Computed values

## ZnSnBiSb (space group Cc)
PET-OMAD-S (machine-learned potential) results
θ_D from elastic constants: 168.2 K